| crystal | space group | theory | shortest Li–Si bond length [Å] | shortest La–Si bond length [Å] |
|---|---|---|---|---|
| LaLiSi | P-62m, no. 189 | r²SCAN | 2.80 | 3.11 |